DFT results

| compound | space group | method | highest zone-centre vibration of the computed cell [cm⁻¹] |
|---|---|---|---|
| GaAlO3 | R32 | PBEsol | 699.8 |
| Mg2ZnS3 | I-4m2 | PBEsol | 393.0 |